Compound	Symmetry	Case	Functional	Remark	Result
Zn2Pt3	P4/mmm	(110) slab, film thickness 4.0 Å	BEEF-vdW	-	theoretical band gap 0.00 eV
Fe3Tl2S4	C2/m	neutral Fe-on-Tl antisite defect (Fe_Tl), 36-atom simulation cell, with respect to the elemental phases	DFT (LDA)	doubtful: it includes the strain energy of another functional's geometry	formation energy 8.77 eV
ReWTaS6	Cm	free-standing 2D crystal, number of layers: 3	DFT-r2SCAN	doubtful	electron affinity 4.52 eV
silver pyrosulfate	P-1	-	DFT-HSE06	-	theoretical widest gap near the Fermi level 3.941 eV; theoretical gap between filled and empty levels 3.941 eV
FeNi3P2	C2/c	neutral Ni vacancy (6-fold site), 24-atom cell	DFT-r2SCAN	-	density of states within about 0.4 eV of the Fermi level 0.460 states/eV per atom
Mo4S3Te5	P1	Sb substituting for S (site 1 of 3), 1 in 6	r2SCAN+rVV10	-	lattice constant a 3.436 Å; lattice constant b 5.944 Å; lattice constant c 13.60 Å; mean distance from the doped site to its 3 nearest neighbours 2.741 Å; change in volume per atom 0.139 %
LaCu3Ga4	P4/mmm	neutral H interstitial, 32-atom cell	r2SCAN+SOC	-	density of states within about 0.4 eV of the Fermi level 0.398 states/eV per atom
AuPt5V4	P4/mmm	-	DFT-PBEsol	-	theoretical band gap 0.00 eV
SnPb4SSe4	I4/m	(100) slab, film thickness 4.8 Å	N12-SX	-	ionization energy 4.52 eV
LaSc2Rh9	C2/m	(100) surface, 4.2 Å film	DFT-HSE06	doubtful: it includes the strain energy of another functional's geometry	surface energy 1.97 J/m²
SnAu3Sb2	I4/mmm	(100) slab, film thickness 6.0 Å	DFT-HSE06	doubtful: it includes the strain energy of another functional's geometry	surface energy 0.56 J/m²
GaNiCoTi	F-43m	-	DFT-PBEsol	-	density of states within about 0.4 eV of the Fermi level 0.892 states/eV per atom; spin polarisation near the Fermi level -1.77 %; largest spin moment on one atom 0.123 μB
antiperovskite AlY3C	-	substitutional Zn on the Al site (Zn_Al), sublattice concentration 1/8	PET-OMat-S (machine-learned potential)	-	substitution energy 0.84 eV
TiRuAgAl	I-4m2	-	DFT-PBEsol	-	density of states within about 0.2 eV of the Fermi level 0.719 states/eV per atom; mean Fermi velocity 3.293 10⁵ m/s; elastic constant C11 195.3 GPa; elastic constant C12 205.0 GPa; elastic constant C13 129.4 GPa; elastic constant C33 240.8 GPa
Zn2Lu	Imma	(110) slab, film thickness 3.7 Å	PET-OMAD-S (machine-learned potential)	-	surface energy 1.41 J/m²
Sn4Ti6Zr	R-3m	neutral Sn self-interstitial (Sn_i), 33-atom simulation cell, with respect to the elemental phases	WC	doubtful: it includes the strain energy of another functional's geometry	formation energy 3.03 eV
MnCaOS	Cmc2_1	-	BEEF-vdW	not the ground state	largest spin moment on one atom 4.318 μB
Y4Zr2As5P	Cm	-	DFT-r2SCAN	-	formation energy -1.68 eV per atom
Be2Sn2PAs3	C2	-	DFT-PBEsol	doubtful	mean electronic relative permittivity 12.97; long-wavelength refractive index (mean over directions) 3.602
ordered Mg2Sn0.5Ge0.5O4	Cm	-	TPSS	doubtful: it includes the strain energy of another functional's geometry	energy of mixing from Mg2GeO4 and Mg2SnO4 in the Cmc21 structure 7.785 meV/atom
Ti3Se4	P63/m	C substituting for Se (6-fold site), 1 in 16	DFT-r2SCAN	-	substitution energy 2.17 eV
CuNi3V4O14	P1	-	DFT-r2SCAN	-	density 3.848 g/cm³; mean distance to the nearest neighbour 1.738 Å; lattice constant a 5.496 Å; lattice constant b 5.547 Å; lattice constant c 10.13 Å; mean distance from Cu to its 4 nearest neighbours 1.941 Å
TaCs2OCl5	I4mm	neutral Cs self-interstitial (Cs_i), 36 atoms/cell	DFT-HSE06	doubtful	net spin moment of the cell 1 μB
Pt3SnS8	P2/m	free-standing 2D crystal, number of layers: 3	HSE06+D3	-	cleavage energy 0.30 J/m²